First-principles data

| crystal | symmetry | system | method | remark | result |
|---|---|---|---|---|---|
| Sr2CaO3 | P-3m1 | Rb dopant on a Sr site, 1 of 8 replaced | PBEsol | - | substitution energy 4.89 eV |
| Ga6P4AsSb | Pm | neutral Sb-on-Ga antisite (site 1 of 6), 24-atom cell, from the pure elements | r2SCAN+D3(BJ) | doubtful: it includes the strain energy of another functional's geometry | energy of formation 2.83 eV |
| BeCd4Te5 | Imm2 | neutral missing Cd atom (site 2 of 2), supercell of 30 atoms | HSE06 | - | calculated widest DOS gap near the Fermi level EF 1.728 eV; calculated E_gap (HOMO-LUMO) 0.000 eV |
| lithium ytterbium sulfide (LiYbS2) | R-3m | - | r2SCAN | - | DOS within ~0.4 eV of EF 2.636 states/eV per atom |
| Na2NiFeF7 weberite | - | neutral Kr interstitial, relative to the pure elements, supercell of 44 atoms | HSE06 | not the ground state; doubtful: it includes the strain energy of another functional's geometry | energy of formation 2.57 eV |
| (110) In5S7 surface | C2/m | 7.2 Å thick | PBEsol | - | surface energy 0.47 J m-2 |
| La6IrCoPt2 | R3 | neutral La-on-Pt antisite defect (next to 1 Ir and 6 La), relative to the pure elements, supercell of 30 atoms | AM05 | doubtful: it includes the strain energy of another functional's geometry | energy of formation 3.07 eV |
| Sr2PdAg | Fm-3m | (110) surface, 5.3 Å film | PBEsol | doubtful | WF 2.37 eV |
| Y2AuZn3Ga4 | C222 | Al dopant on a Ga site (site 1 of 3), 1 of 12 replaced | PET-OMAD-S (machine-learned potential) | - | substitution energy 0.08 eV |
| (010) La5FeAg2 surface | Pbam | 18.3 Å thick | MS-PBEl | doubtful: it includes the strain energy of another functional's geometry | surface energy 0.67 J m-2 |
| NbW4Mo | P3m1 | neutral W vacancy (next to 3 Mo, 2 Nb and 3 W), 36-atom cell | r2SCAN | - | DOS within ~0.4 eV of EF 0.481 states/eV per atom |
| Zr8Ir5RhCo2 | Cm | - | SevenNet-l3i5 (machine-learned potential) | - | compression modulus 148 GPa |